Task: estimate the PBEsol on r²SCAN+rVV10 geometries result for a freestanding HfO2 membrane with (101) faces and 8 cation layers, derived from the polar oIII polymorph (Pca2_1) (c-axis polarization, 1 HF added to each side of the slab, in-plane cell area 36 Å²) (remark: not checked against measurements; sensitive to the arrangement of H).
Answer: vacuum level on the side the polarization points toward minus that on the opposite side -2.39 eV

Q: What does r²SCAN on r²SCAN+rVV10 geometries give for a freestanding Hf0.5Zr0.5O2 membrane with (101) faces and 8 cation layers, derived from the polar oIII polymorph (Pca2_1) (P ∥ c, alternating Hf/Zr planes, 4 H2O(ads)/37 Å² on each face) (remark: not checked against measurements; it may have no barrier to the lower form; some molecules are loosely bound and turn easily; sensitive to the arrangement of H; only metastable)?
A: The vacuum level on the side the polarization points toward minus that on the opposite side is -2.25 eV.

Task: estimate the r²SCAN on r²SCAN+rVV10 geometries result for a freestanding ZrO2 membrane with (011) faces and 8 cation layers, derived from the polar oIII polymorph (Pca2_1) (polar axis: c, cell: 1x2 (76 Å²), adsorbates: OH⁻ (positive face) and H⁺ (negative face), pairs per cell: 3) (remark: not checked against measurements; it may have no barrier to the lower form; sensitive to the arrangement of H; only metastable).
Answer: vacuum level on the side the polarization points toward minus that on the opposite side -0.03 eV